Calculated properties

With SOGGA, we obtain for magnesium beryllium selenide (Mg₃BeSe₄) [No. 215] an E_form of -0.99 eV/atom. Calculations on CsKF2 [R-3m] (on the lattice of RbKF2) with r²SCAN yield a theoretical energy band gap of 6.58 eV. With MACE-MPA-0+D3(BJ) (machine-learned potential), we obtain for Cs2CdMgI2Br4 [I4/mmm] (remark: without LO-TO splitting) a highest Γ-point phonon frequency of 200 cm^-1. With HSEsol, we obtain for lithium gold arsenide (Li₂AuAs) [No. 194] a cell volume per atom of 16.4 Å³/atom. With r²SCAN+D4, we obtain for Cd₂Mg₂SeS₃ [No. 1] a theoretical energy band gap of 2.21 eV. With LAK, we obtain for the Sc-Hf-Ir compound Sc₂HfIr₂ [No. 164] (+2.25% [112̄0] uniaxial strain) a density of states within about 0.2 eV of the Fermi energy of 0.582 states/eV per atom. Calculations on monoclinic Cu₂SiS₃ [No. 9] (+1.5% (001) biaxial strain) with r²SCAN yield a lowest optical phonon frequency at Γ (imaginary shown as negative) of 66.95 cm^-1, an average high-frequency dielectric constant of 7.813 and a static refractive index n(0) averaged over directions of 2.795. Calculations on CsC₂O₂ [No. 12] (+1.2% [010] uniaxial strain) with HSE yield a theoretical E_g^dir of 4.340 eV. Calculations on titanium indium tin carbide (Ti₄InSnC₂) [No. 187] with HSE yield a density of states within about 0.2 eV of the Fermi energy of 0.287 states/eV per atom. With PET-OMat-S (machine-learned potential), we obtain for HgMg₃Se₂Te₂ [No. 156] a bulk elastic modulus of 38 GPa. Calculations on strontium hafnium oxide (Sr₆HfO₈) [No. 225] with DSH+SOC yield a theoretical energy band gap of 6.76 eV. With TASK, we obtain for cesium lithium zirconium selenide (Cs₂Li₂ZrSe₄) [No. 21] a hole effective mass (harmonic mean over directions) of 1.262 m_0.